At the B3LYP-D4/C-PCM level, the intermediate formed during Si–C scission of Si(NH2)3-CH2SiH3 (SiCN model cluster) by OH⁻ in water (3 further explicit waters, etchant at 1 mol/L, associative path; at this point: adduct) shows a Si-C bond distance (bond to the leaving group) of 1.918 Å, a d(Si–O) of the new bond of 1.826 Å and a bond angle between the newly attached and departing groups of 93 °.
According to rev-vdW-DF2 on r2SCAN+rVV10 geometries, one CH4 molecule in low-density a-SiO2 (passing through a ring of 10 Si and 10 O at one periodic cell's bottleneck, centred 2.79 Å from the nearest atom of the undisturbed structure, closest contact 2.42 Å between H of the gas and O of the glass) (remark: not checked against measurements; the glass is a bond-switching model) has an ETS − E_gas for permeation (TS: highest point of the easiest path through the glass, gas: free-gas reference state) of 0.03 eV and a migration energy Em (deepest site to the peak of the lowest-barrier path across the glass) of 0.32 eV.
According to r2SCAN+rVV10//rev-vdW-DF2, the reaction cyclo[CH(SiH3)CHCHCHCH]* → cyclo[CH(SiH2)CHCHCHCH]* + H* on Si/Ti-terminated C54-TiSi2(131) (axes a < b < c) (remark: not checked against measurements; an adsorbate has partly split) has a reaction energy with each species adsorbed separately of -0.12 eV.
According to rev-vdW-DF2, atomic Br adsorbed on Mo(110) has a ΔZPE_ads of 0.02 eV, a net Bader charge of the adsorbate of -0.51 e, an adsorbate-induced work function change, one adsorbate per 1.12 nm² of -0.12 eV and an ω_max of the adsorbate (harmonic) of 159 cm-1.
At the rev-vdW-DF2 level, Pt substituting for S in free-standing monolayer 1T-PtS2 (remark: depends on the cell's size; not checked against measurements) shows a formation energy when neutral (from fcc Pt and α-S) of 2.00 eV, a ΔEf, neutral charge state, Pt-rich conditions of 1.50 eV and a ΔEf, neutral charge state, S-rich conditions of 2.99 eV.
According to r2SCAN with HSE06 band edges, a Pb dopant on a Zr site in ordered Hf0.5Zr0.5O2 [Cmmm, orthorhombic] has a max. stable charge state q of 0.00 e and a lower limit of the stable charge states of -2 e.
At the B2GP-PLYP-D3(BJ)//ωB97X-D3(BJ) level, the gas-phase dissociation GeH2Et2 → GeH2Et + C2H5 (remark: not checked against measurements) shows a BDE(0 K) of 3.17 eV.
According to rev-vdW-DF2 with spin-orbit coupling, a stack of MoS2, MoS2 and WS2 (bottom to top) in AbA BaB CbC stacking (sites lettered from the bottom, anions in capitals, strained to a common lattice) (remark: not checked against measurements) has an E_VBM(Γ) − E_vac (top side) of -5.487 eV, a layer-projected weight of the valence band maximum (VBM) on layer 1 from the bottom of 16 %, a layer-projected weight of the valence band maximum (VBM) on layer 2 from the bottom of 56 %, a layer-projected weight of the valence band maximum (VBM) on layer 3 from the bottom of 27 %, a conduction band edge at a fraction 0.53 of the path from Γ to K with respect to the vacuum level above the slab of -4.423 eV and a share of the CBM partial charge density in layer 1 from the bottom of 30 %.
According to r2SCAN+rVV10, HfCl4 adsorbed on Ru(0001), with a full layer of H in fcc hollows (1.01 nm² cell) (remark: not checked against measurements) has an energy of molecular adsorption, with negative values meaning bound of -0.50 eV.
At the r2SCAN molecular dynamics level, one impact of a neutral 25 eV Ar atom on monolayer of MoS2 (incident along the normal, aimed at a point 0.1 Å from the middle of the widest gap between the top atoms, on a line that passes 1.73 Å from S at the top and 1.87 Å from S at the top, slab at 0 K, depths below the host's highest atom, negative above it) (remark: one trajectory, not a mean) shows a projectile's kinetic energy 1.2 fs into the simulation of 25.02 eV, a projectile's kinetic energy 7.1 fs into the simulation of 24.86 eV, a projectile's kinetic energy 13.1 fs into the simulation of 23.81 eV, a projectile's kinetic energy 19.3 fs into the simulation of 20.02 eV, a projectile's kinetic energy 26.5 fs into the simulation of 12.31 eV and a projectile's kinetic energy 39.1 fs into the simulation of 4.07 eV.
At the DFT-r2SCAN level, an O atom (neighbours Ga at 1.87 Å (which has 5 O), Ga at 1.88 Å (4 O), Ga at 1.96 Å (4 O); 2.87 Å from the defect) at an O vacancy (charge +2; the missing O was bonded to 2 In and 2 Ga; nearest metals Ga at 2.0 Å, In at 2.4 Å, In at 3.0 Å, Ga at 3.1 Å and In at 3.3 Å) in amorphous indium-gallium oxide (1:5 In:Ga) (remark: not checked against measurements; a learned potential made the glass; includes a lasting rearrangement of the glass; without the cell's charged background, about 0.2 eV higher per unit of positive charge; with the core hole its sign may differ) shows an O 1s binding energy shift without final-state effects, relative to the O average in the defect-free film of 0.26 eV and an initial-state oxygen 1s core-electron binding energy minus that of the same atom without the defect of 0.76 eV.
At the DFT-PBEsol level, the Σ17 (223)[1-10] symmetric tilt grain boundary in rock-salt HfN (remark: not checked against measurements; a lower structure may exist; the cut leaves faces that lie above the crystal's plain ones; may depend on the cell's size) shows a work of separation into two free surfaces of 3.96 J m-2.
According to r2SCAN+rVV10, ZrO2:Sc,F (P21/c monoclinic) with 3.12% cation-site Sc and 1.56% anion-site F (cell and ions relaxed to zero stress, single Zr31ScO63F SQS cell) has an effective coordination of Sc atoms of 6.8, an average bond length of Sc of 2.148 Å, an effective coordination of Zr atoms of 6.7, an average bond length of Zr of 2.141 Å, an effective coordination of O atoms of 3.4 and an average bond length of O of 2.142 Å.
At the DFT-r2SCAN level, the fcc Cu(001) / Si-terminated C11b MoSi2(001) junction (stack given from the bottom upwards, 8:5 matched surface cells, coherency strain up to 0.1%, azimuthal misorientation 18° between successive crystals' close-packed rows) (remark: an idealized interface) shows an interlayer spacing between the lower Cu and the upper MoSi2 of 1.52 Å, a shortest Cu-Si distance between the lower Cu and the upper MoSi2 of 2.27 Å and a shortest Cu-Mo distance between the lower Cu and the upper MoSi2 of 2.82 Å.
According to HSE06 on r2SCAN geometries, an O atom (bonded to 3 In and 1 Zn; 3.65 Å from the defect) at interstitial H (charge +1; as a hydroxyl; nearest metals In at 2.6 Å, In at 2.7 Å, Zn at 2.9 Å, In at 2.9 Å and In at 3.1 Å) in a-InGaZnO (In:Ga:Zn = 3:1:1) (remark: such values missed their lab check; a learned potential made the glass) has a NQCC C_Q for ¹⁷O of -3.12 MHz.
According to r2SCAN ΔSCF, an O atom (neighbours In at 2.05 Å (which has 5 O), In at 2.11 Å (6 O), Zn at 2.16 Å (5 O), In at 2.19 Å (6 O)) in a-InGaZnO (In:Ga:Zn = 4:1:1) (non-defective cell, melt-quench realization 3) (remark: not checked against measurements; a learned potential made the glass) has a XPS chemical shift ΔEb of the O 1s level relative to its mean in the defect-free film of 0.14 eV.